## triclinic (H3O)K3(HSO4)4 (space group P1)
r2SCAN+rVV10 results
net magnetic moment μ: 0.00 μB/atom

## Li2NiMoO4 (space group P2/c)
r2SCAN+U results
maximum local magnetic moment: 1.66 Bohr magnetons
volume magnetization μ0M: 0.00 T
energy change from FM to the most stable non-FM ordering: -34.1 meV per magnetic atom